gaseous hafnium tetrachloride (HfCl4), Hf atom (bonded to 4 Cl), isolated molecule / RPBE ΔSCF on r2SCAN+rVV10 geometries (remark: its lab check passed, but lacked some of these elements; its calibration, in a metal, may not carry over; less sure for a transition metal in a compound) / Hf 4f7/2 BE (vs. E$_{vac}$, one-point calibration to experiment): 23.91 eV
clean (001)-oriented monoclinic HfO$_2$ surface, surface Hf atom (bonded to 6 O, and to Cl of the adsorbate; 0.6 Å below the adsorbate-free surface's top heavy atom) beside intact adsorbed MoO2Cl2, coverage 0.95 per nm² / HSE06 ΔSCF on r2SCAN+rVV10 geometries (remark: its lab check passed, but had no case like this; the surface is metastable, as it has a lower form; partly dissociated, with a bond stretched by over 18%; its calibration, in a metal, may not carry over; at best metastable, as a reacted form is lower; a bond of the surface opens; less sure for a transition metal in a compound) / Hf 4f7/2 core-level binding energy (CLBE, from the surface's pre-adsorption vacuum level, aligned to one measured peak): 22.19 eV
α-cristobalite SiO$_2$(101) surface with 4.9 single silanol groups per nm², Hf atom (in C6H17HfN2; bonded to H and 2 N, and to 2 O of the surface) of the adsorbed product of the step O-Hf(NEtMe)3* + H2 → O-HfH(NEtMe)2* + HNEtMe (earlier: Hf(NEtMe)4 binds at O-H and loses NEtMe as HNEtMe), coverage 0.61 per nm² / PBEsol ΔSCF on r2SCAN+rVV10 geometries (remark: its lab check passed, but had no case like this; its calibration, in a metal, may not carry over; the product may have lower forms; less sure for a transition metal in a compound) / Hf 4f7/2 core-level binding energy (CLBE, from the surface's pre-adsorption vacuum level, aligned to one measured peak): 20.66 eV
amorphous InGaZnO4 with 6.9 OH per nm², Hf atom (in Cl2Hf; bonded to 2 Cl, and to 2 O of the surface) of the adsorbed product of the step O-H* + O-HfCl3* → (O)2HfCl2* + HCl (earlier: HfCl4 binds at O-H and loses Cl as HCl), coverage 0.86 per nm² / HSE06 ΔSCF on r2SCAN+rVV10 geometries (remark: its lab check passed, but had no case like this; one small patch, and a learned potential made the glass; the surface is metastable, as it has a lower form; its calibration, in a metal, may not carry over; the product may have lower forms; less sure for a transition metal in a compound) / Hf 4f7/2 core-level binding energy (CLBE, from the surface's pre-adsorption vacuum level, aligned to one measured peak): 20.91 eV
H/Si(100)-(2×1) (1 ML, one H per dimer atom), Hf atom (in C12H30HfN3; bonded to 3 N, and to Si of the surface) of the adsorbed product of the step Si-H* + Hf(NEt2)4 → Si-Hf(NEt2)3* + HNEt2, coverage 0.85 per nm² / r2SCAN ΔSCF on r2SCAN+rVV10 geometries (remark: its lab check passed, but had no case like this; its calibration, in a metal, may not carry over; the product may have lower forms; less sure for a transition metal in a compound) / Hf 4f7/2 core-level binding energy (CLBE, from the surface's pre-adsorption vacuum level, aligned to one measured peak): 20.08 eV
hydroxylated hexagonal La$_2$O$_3$(0001) surface at a coverage of 10.0 OH nm⁻², Hf atom (in C6H16HfN2; bonded to 2 N, and to 3 O of the surface) of the adsorbed product of the step O-H* + O-Hf(NEtMe)3* → (O)2Hf(NEtMe)2* + HNEtMe (earlier: Hf(NEtMe)4 binds at O-H and loses NEtMe as HNEtMe), coverage 0.83 per nm² / PBEsol ΔSCF on r2SCAN+rVV10 geometries (remark: its lab check passed, but had no case like this; one of several forms of this termination; the surface is metastable, as it has a lower form; its calibration, in a metal, may not carry over; the product may have lower forms; a little less sure, as it converged slowly; less sure for a transition metal in a compound) / Hf 4f7/2 core-level binding energy (CLBE, from the surface's pre-adsorption vacuum level, aligned to one measured peak): 18.20 eV
clean (111) surface of aluminum, Hf atom (bonded to 4 Cl, and to 3 Al of the surface) of intact adsorbed HfCl4, coverage 0.91 per nm² / r2SCAN ΔSCF on r2SCAN+rVV10 geometries (remark: its lab check passed, but had no case like this; its calibration, in a metal, may not carry over; less sure for a transition metal in a compound) / Hf 4f7/2 BE (vs. E$_F$, one-point calibration to experiment): 15.90 eV
hydroxylated alpha-phase Al$_2$O$_3$ (0001) with 15.3 × 10¹⁴ bridging OH groups per cm², Hf atom (in C12H27HfO3; bonded to 3 O, and to 3 O of the surface) of the adsorbed product of the step O-H* + Hf(OtBu)4 → O-Hf(OtBu)3* + tBuOH, coverage 0.73 per nm² / PBEsol ΔSCF on r2SCAN+rVV10 geometries (remark: its lab check passed, but had no case like this; its calibration, in a metal, may not carry over; the product may have lower forms; less sure for a transition metal in a compound) / Hf 4f7/2 core-level binding energy (CLBE, from the surface's pre-adsorption vacuum level, aligned to one measured peak): 19.58 eV
β-Si3N4(0001) with 6.0 NH2 and 6.0 NH per nm², Hf atom (in C6H18HfN3; bonded to 3 N, and to 2 N of the surface) of the adsorbed product of the step N-Hf(NEtMe)3* + NH3 → N-Hf(NH2)(NEtMe)2* + HNEtMe (earlier: Hf(NEtMe)4 binds at N-H and loses NEtMe as HNEtMe), coverage 0.67 per nm² / PBEsol ΔSCF on r2SCAN+rVV10 geometries (remark: its lab check passed, but had no case like this; its calibration, in a metal, may not carry over; the product may have lower forms; less sure for a transition metal in a compound) / Hf 4f7/2 core-level binding energy (CLBE, from the surface's pre-adsorption vacuum level, aligned to one measured peak): 18.83 eV
clean (100)-oriented TiN surface, Hf atom (bonded to 4 O, and to N of the surface) of intact adsorbed Hf(OMe)4, coverage 0.86 per nm² / PBEsol ΔSCF on r2SCAN+rVV10 geometries (remark: its lab check passed, but had no case like this; its calibration, in a metal, may not carry over; less sure for a transition metal in a compound) / Hf 4f7/2 BE (vs. E$_F$, one-point calibration to experiment): 15.67 eV